compound  case  theory  remark  internuclear distance of the chlorine-phosphorus bond [Å]  vertical offset Δz from the highest non-H atom of the pre-adsorption surface [Å]
clean Ir(111)  Cl atom (in ClP; bonded to P) of reacted PCl3 (split into ClP (on Ir) and 2 × Cl (on Ir)), surface coverage 0.98 nm⁻²  r²SCAN+rVV10  other products may be lower  2.03  3.6